crystal; symmetry; case; theory; remark; result
BiDy2PrCs4S8; #12; -; r²SCAN; -; formation energy from the elements -1.82 eV/atom
(1 1 0) SnBeCu2Te4 surface; #82; -; r²SCAN+rVV10; may be polar; surface formation energy 0.56 J m-2
(0001) Re2WN surface; #187; -; GGA-PBEsol; -; WF 5.76 eV
MnMgB2O5; #2; -; r²SCAN+U; -; "crystal density 3.35 g/cm³; formation energy ΔEcp relative to the most competing phases 0 meV atom⁻¹"
GaLiGe2P4; #121; temperature: 300; r²SCAN+rVV10; -; "c-axis lattice thermal conductivity at 300 K from the Boltzmann transport equation with r2SCAN 28.29 W/m·K; ΔκL/κL from natural to isotopically pure composition (r2SCAN+vdW, 300 K) 6.4 %"
Lu5Zr2TiN8; P-3m1; -; r²SCAN; -; "ratio of the second-largest to the largest principal plasma energy 1; flat-surface solar absorptance 62 %; visible light transmittance of a film 200 nm thick 0.00 %; LSPR quality factor −ε′/ε″ (λ = 555 nm) 0.00; reflectance at 555 nm 28 %; ΔR between polarizations at 555 nm 12 points"
Ta2Ti2ZnCu2O12; #48; -; r²SCAN+U; -; calculated VBM–CBM gap 1.92 eV
ordered W0.5Mo0.5SiP3; #164; temperature: 300; Boltzmann equation in r²SCAN+rVV10; -; "average κL at 300 K (BTE, r2SCAN) 50.52 W/m·K; mean phonon Γ/ω (r2SCAN+vdW, 300 K) 0.2 %; fractional contribution of intermode tunnelling to κph at T = 300 K from the phonon Boltzmann equation in r2SCAN 0.00 %"
τ-MnAl; P4/mmm; (101) surface; r²SCAN; -; WF 4.66 eV
Ir2PrSi2; #62; -; r²SCAN; -; "crystal density 10.34 g/cm³; formation energy ΔEcp relative to the most competing phases 164 meV atom⁻¹; density of states at the Fermi energy 0.60 per eV per atom"
GaLuRbCsO4; #29; -; r²SCANh; -; formation energy from the elements -2.43 eV/atom
CaMg4SnBi2; Amm2; -; r²SCAN; -; "κL along a at 300 K (BTE, r2SCAN) 1.77 W/m·K; BTE-calculated b-direction phonon thermal conductivity κph at 300 K in r2SCAN 2.37 W/m·K; c-axis lattice thermal conductivity at 300 K from the Boltzmann transport equation with r2SCAN 1.10 W/m·K; cutoff MFP giving half of the total lattice thermal conductivity at 300 K by the BTE with the r2SCAN meta-GGA 19.6 nm; isotopically pure average lattice thermal conductivity at 300 K (r2SCAN, BTE) 1.77 W/m·K; four-phonon contribution to the total scattering rate of heat-carrying phonons at 300 K (BTE, r2SCAN) 9.5 %"
(1 1 1) NbBiBaKO6 surface; #216; -; r²SCAN; perhaps lowered by a distortion; surface formation energy 0.72 J m-2
NiRb3O3; #14; -; r²SCAN+U; -; atomic volume 20.0 Å³ per atom
Bi2GaO5; C2/c; -; r²SCAN+rVV10; -; net spin moment 0.00 μB/atom
WFeGe; F-43m; temperature: 300; Boltzmann equation in r²SCAN; -; "average κL at 300 K (BTE, r2SCAN) 33.81 W/m·K; lowest principal lattice thermal conductivity at 300 K from the phonon Boltzmann equation with r2SCAN force constants 33.81 W/m·K; ratio of largest to smallest principal lattice thermal conductivity at 300 K from the phonon Boltzmann equation at the r²SCAN level 1.00; average relative linewidth ⟨Γ/ω⟩ at 300 K from the r2SCAN phonon Boltzmann equation 0.40 %; fractional contribution of intermode tunnelling to κph at T = 300 K from the phonon Boltzmann equation in r2SCAN 0.00 %"
MoW2Gd2O12; #19; -; HSE; -; "calculated min. direct gap 5.86 eV; crystal density 4.08 g/cm³; formation energy ΔEcp relative to the most competing phases -20 meV atom⁻¹"
Sc2Te2Se; R-3m; -; r²SCAN+rVV10; -; "modulus of rigidity (G) 22 GPa; modulus of elasticity in tension 55 GPa"
NiHgO2; #166; temperature: 300; Boltzmann equation in PET-OMat, on a structure that the potential relaxed and DFT didn't; -; "κC/(κP + κC) at 300 K (phonon BTE, ML potential) 0.66 %; relative weight of the four-phonon channel in the scattering of phonons that carry heat, from MLIP-based Boltzmann transport at 300 K 7.7 %; mean free path above which phonons carry half of the heat at 300 K (Boltzmann transport, machine-learned potential) 66.6 nm; κL along a at 300 K (MLIP, BTE) 13.95 W/m·K; κL along b at 300 K (BTE, MLIP) 13.95 W/m·K; lattice thermal conductivity along the c axis at 300 K (BTE, MLIP) 28.23 W/m·K"
Sc3GaO6; R-3; -; r²SCAN; -; "crystal density 4.39 g/cm³; formation energy ΔEcp relative to the most competing phases 11 meV atom⁻¹; atomisation energy per atom 6.60 eV/atom"
ScTlSe2; #166; -; HSE; -; calculated VBM–CBM gap 1.03 eV
CoErGe; #189; j: 1.0, double counting: fixed, bands: r2scan, kelvin: 600; r²SCAN+DMFT at 600 K with J = 1 eV and a fixed double counting; with mostly assumed scattering; paramagnetic DMFT electronic thermal conductivity at 600 K 9.2 W/m·K
Zr6HfBa7O21; #148; -; r²SCAN; -; net spin moment 0.00 μB/atom
Co5Ta2Hf3Li3Ge5; #160; -; HSE; -; calculated min. direct gap 1.72 eV